Within PBE+D3(BJ), Hg2ZnTe3 in No. 44 (remark: doubtful: it includes the strain energy of another functional's geometry) is found to have an enthalpy of formation of -0.15 eV atom⁻¹.
A (110)-oriented slab of Co2Pd (~7 Å thick ({100} of the parent cubic lattice), outermost Pd replaced by Ir) was studied in DFT (PBEsol), where its electronic density of states near the Fermi level (within about 0.2 eV) equals 1.281 states/eV per atom, its spin polarization near E_F equals -53.90 % and its maximum local spin moment equals 1.851 μ_B.
Within r2SCAN+D3(BJ), the (010) surface of Al3NPSb in Cm (5.4 Å film) is found to have an electron affinity of 4.53 eV.
The (010) face of CdAl2SnSb4 in No. 8 (d_slab = 11.2 Å) was studied in vdW-DF (remark: doubtful: it includes the strain energy of another functional's geometry), where its specific surface energy equals 0.45 J m⁻².